{"formula": "OH⁻-induced splitting of the Si–N bond of the water-solvated silicon nitride cluster Si(OH)3-NH2", "case": "explicit solvation by 3 further H2O, 1 mol dm⁻³ etchant, by an associative mechanism", "xc": "ωB97M-V/SMD//B3LYP-D4", "remark": "this method missed its lab check", "relative electronic energy of intermediate 3 (adduct, separated reactants as zero) [kJ mol⁻¹]": -82.0, "E_elec rel. to isolated reactants (TS4, Si-N breaking) [kJ mol⁻¹]": -74.1, "relative electronic energy of the product complex (separated reactants set to zero) [kJ mol⁻¹]": -119.0}
{"formula": "reaction of HF with Ge(OH)2F–OSiH3 (model compound for oxidized SiGe) that cleaves the Ge–O linkage in aqueous solution", "case": "explicit solvation by 3 further H2O, 1 mol dm⁻³ etchant, by an associative mechanism", "xc": "ωB97M-V/SMD//B3LYP-D4", "remark": "this method missed its lab check", "relative electronic energy of intermediate 3 (adduct, separated reactants as zero) [kJ mol⁻¹]": -44.8, "ΔE_elec(separated reactants → TS4, H transfer) [kJ mol⁻¹]": -43.5, "electronic energy of INT4 (adduct) relative to the separated reactants [kJ mol⁻¹]": -51.7, "electronic energy of the fifth saddle point (breaking of the germanium–oxygen bond) measured from the separated-reactant limit [kJ mol⁻¹]": -42.1, "relative electronic energy of the product complex (separated reactants set to zero) [kJ mol⁻¹]": -60.9}
{"formula": "reaction Si(OH)3-SiH2OH + H2O (Si-Si cleavage, aqueous, Si cluster model)", "case": "neat H₂O, associative path, 3 added explicit H₂O", "xc": "ωB97M-V/SMD//B3LYP-D4", "remark": "this method missed its lab check", "electronic energy of the third intermediate relative to the separated reactants (with the bond broken and a new group on the center) [kJ/mol]": 3.2, "electronic energy of the fourth transition state relative to the separated reactants (3 H transfers) [kJ/mol]": 24.2, "relative electronic energy of the product complex (separated reactants set to zero) [kJ mol⁻¹]": -170.8}
{"formula": "the aqueous cleavage of the Si-O bond of SiF3-OSi(OH)2F (a cluster model of SiO2) by HF2⁻", "case": "3 further explicit waters, etchant at 1 mol/L, associative path", "xc": "ωB97M-V/SMD//B3LYP-D4", "remark": "this method missed its lab check", "relative electronic energy of intermediate 3 (adduct, separated reactants as zero) [kJ mol⁻¹]": -133.2, "E_elec rel. to isolated reactants (TS4, Si-O breaking) [kJ mol⁻¹]": -118.4, "relative electronic energy of the product complex (separated reactants set to zero) [kJ mol⁻¹]": -148.3}
{"formula": "aqueous SiH2(OH)-SnH3 + HF2⁻ reaction (Si–Sn cleavage, SiGeSn cluster model)", "case": "1 M etchant, +3 explicit H2O, direct reaction, no adduct formed", "xc": "ωB97M-V/SMD//B3LYP-D4", "remark": "this method missed its lab check", "electronic energy of the third intermediate relative to the separated reactants (with the bond broken and a new group on the center) [kJ/mol]": -83.9, "electronic energy of the fourth transition state relative to the separated reactants (2 H transfers) [kJ/mol]": -46.0, "relative electronic energy of the product complex (separated reactants set to zero) [kJ mol⁻¹]": -149.4}
{"formula": "HF2⁻-induced splitting of the Si–N bond of the water-solvated silicon nitride cluster Si(NH2)2F-NHSiH3", "case": "1 further explicit water, etchant at 1 mol/L, associative path", "xc": "ωB97M-V/SMD//B3LYP-D4", "remark": "this method missed its lab check; with so few waters the separated reactants lie too high, so the etchant seems too reactive", "relative electronic energy of intermediate 3 (adduct, separated reactants as zero) [kJ mol⁻¹]": -93.1, "ΔE_elec(separated reactants → TS4, H transfer) [kJ mol⁻¹]": -54.5, "electronic energy of INT4 (adduct) relative to the separated reactants [kJ mol⁻¹]": -57.7, "electronic energy of the fifth transition state relative to the separated reactants (H transfer) [kJ/mol]": -41.1, "ΔE_elec of the adduct Int5 relative to infinitely separated reactants [kJ mol⁻¹]": -52.3, "electronic energy of the sixth transition state relative to the separated reactants (Si-N breaks) [kJ/mol]": -46.6}
{"formula": "Ge–O bond cleavage in Ge(OH)2F-OGe(OH)3 (a cluster model of GeO2) by F⁻ in aqueous solution", "case": "explicit solvation by 3 further H2O, 1 mol dm⁻³ etchant, by an associative mechanism", "xc": "ωB97M-V/SMD//B3LYP-D4", "remark": "this method missed its lab check", "relative electronic energy of intermediate 3 (adduct, separated reactants as zero) [kJ mol⁻¹]": -89.9, "E_elec rel. to isolated reactants (TS4, Ge-O breaking) [kJ mol⁻¹]": -90.0, "relative electronic energy of the product complex (separated reactants set to zero) [kJ mol⁻¹]": -117.5}
{"formula": "Si(NH2)3–NHSi(CH3)3 + H2O (aqueous Si–N cleavage, SiCN cluster model)", "case": "neat H₂O, associative path, 3 added explicit H₂O", "xc": "ωB97M-V/SMD//B3LYP-D4", "remark": "this method missed its lab check", "relative electronic energy of intermediate 3 (adduct, separated reactants as zero) [kJ mol⁻¹]": -50.9, "E_elec rel. to isolated reactants (TS4, Si-N breaking) [kJ mol⁻¹]": -35.3, "relative electronic energy of the product complex (separated reactants set to zero) [kJ mol⁻¹]": -105.0}
{"formula": "H3O⁺-assisted hydrolysis of Si(OH)F2–OSi(OH)3 (a cluster mimicking SiO2) at the Si–O bond in water", "case": "explicit solvation by 3 further H2O, 1 mol dm⁻³ etchant, by an associative mechanism", "xc": "ωB97M-V/SMD//B3LYP-D4", "remark": "this method missed its lab check; probably too high, as the hydronium must stay beside the bond", "relative electronic energy of intermediate 3 (adduct, separated reactants as zero) [kJ mol⁻¹]": -13.4, "E_elec rel. to isolated reactants (TS4, Si-O breaking) [kJ mol⁻¹]": -8.7, "relative electronic energy of the product complex (separated reactants set to zero) [kJ mol⁻¹]": -28.9}
{"formula": "the aqueous cleavage of the Si-N bond of Si(SiH3)(NH2)2-NHSiH3 (a cluster model of silicon-rich nitride) by water", "case": "3 further explicit waters, in pure water, associative path", "xc": "ωB97M-V/SMD//B3LYP-D4", "remark": "this method missed its lab check", "relative electronic energy of intermediate 3 (adduct, separated reactants as zero) [kJ mol⁻¹]": -49.1, "E_elec rel. to isolated reactants (TS4, Si-N breaking) [kJ mol⁻¹]": -41.4, "relative electronic energy of the product complex (separated reactants set to zero) [kJ mol⁻¹]": -97.5}
{"formula": "the aqueous cleavage of the Si-O bond of Si(NH2)3-OSiH3 (a cluster model of silicon oxynitride) by water", "case": "3 further explicit waters, in pure water, associative path", "xc": "ωB97M-V/SMD//B3LYP-D4", "remark": "this method missed its lab check", "relative electronic energy of intermediate 3 (adduct, separated reactants as zero) [kJ mol⁻¹]": -64.1, "electronic energy of the fourth transition state relative to the separated reactants (Si-O forms) [kJ/mol]": -15.7, "electronic energy of INT4 (adduct) relative to the separated reactants [kJ mol⁻¹]": -89.4, "electronic energy of the fifth saddle point (breaking of the silicon–oxygen bond) measured from the separated-reactant limit [kJ mol⁻¹]": -33.9, "relative electronic energy of the product complex (separated reactants set to zero) [kJ mol⁻¹]": -87.7}
{"formula": "Si–N bond cleavage by H2O in the hydrogen-rich nitride or polysilazane cluster model SiH2(NH2)-NHSiH3 in aqueous solution", "case": "neat H₂O, associative path, 3 added explicit H₂O", "xc": "ωB97M-V/SMD//B3LYP-D4", "remark": "this method missed its lab check", "relative electronic energy of intermediate 3 (adduct, separated reactants as zero) [kJ mol⁻¹]": -50.6, "relative electronic energy of the product complex (separated reactants set to zero) [kJ mol⁻¹]": -92.9}
{"formula": "hydrolysis of the Si–N bond in the silicon nitride cluster model Si(NHSiH3)(NH2)2-NH2 by water in aqueous solution", "case": "neat H₂O, associative path, 3 added explicit H₂O", "xc": "ωB97M-V/SMD//B3LYP-D4", "remark": "this method missed its lab check", "relative electronic energy of intermediate 3 (adduct, separated reactants as zero) [kJ mol⁻¹]": -66.6, "E_elec rel. to isolated reactants (TS4, Si-N breaking) [kJ mol⁻¹]": -45.6, "relative electronic energy of the product complex (separated reactants set to zero) [kJ mol⁻¹]": -105.9}
{"formula": "Si–O bond cleavage in Si(OSiH3)F2-OSiH3 (a cluster model of SiO2) by F⁻ in aqueous solution", "case": "explicit solvation by 3 further H2O, 1 mol dm⁻³ etchant, by an associative mechanism", "xc": "ωB97M-V/SMD//B3LYP-D4", "remark": "this method missed its lab check", "relative electronic energy of intermediate 3 (adduct, separated reactants as zero) [kJ mol⁻¹]": -59.6, "E_elec rel. to isolated reactants (TS4, Si-O breaking) [kJ mol⁻¹]": -56.2, "relative electronic energy of the product complex (separated reactants set to zero) [kJ mol⁻¹]": -83.0}
{"formula": "the aqueous cleavage of the Hf-O bond of Hf(OH)3-OSi(OH)3 (a cluster model of a silicate of Hf) by HF2⁻", "case": "3 further explicit waters, etchant at 1 mol/L, a path on which the metal first binds the new group", "xc": "ωB97M-V/SMD//B3LYP-D4", "remark": "this method missed its lab check; includes the metal's uptake of water; the metal may hold too few waters; forms with a further bridge, which can be much lower, were left out", "electronic energy of the third intermediate relative to the separated reactants (with the bond whole and a new group other than water on the metal) [kJ/mol]": -180.0, "relative electronic energy of the product complex (separated reactants set to zero) [kJ mol⁻¹]": -191.3}
{"formula": "splitting of Hf(OH)3-OHf(OH)3 (model cluster for HfO2) at its Hf–O bond by aqueous HF with two etchant molecules taking part", "case": "1 M pre-complexed etchant, +3 explicit H2O, new metal-ligand bond forms first", "xc": "ωB97M-V/SMD//B3LYP-D4", "remark": "this method missed its lab check; includes the metal's uptake of water; the metal may hold too few waters; forms with a further bridge, which can be much lower, were left out", "electronic energy of the third intermediate relative to the separated reactants (with the bond whole and a new group other than water on the metal) [kJ/mol]": -244.7, "E_elec rel. to isolated reactants (TS4, Hf-O breaking) [kJ mol⁻¹]": -236.3, "relative electronic energy of the product complex (separated reactants set to zero) [kJ mol⁻¹]": -267.2}